C$_{3}$Hf$_{4}$O in #65
functional: vdW-DF-C09
electronic density of states near the Fermi level (within about 0.2 eV): 0.221 states/eV per atom